Simulation summary

PET-OMat-S (machine-learned potential) gives Y3AlN4 (No. 221) (remark: doubtful: the cell and its end members may not have kept one structure) an E_mix (ref. YN and AlN, both Fm-3m) of 284.1 meV per atom.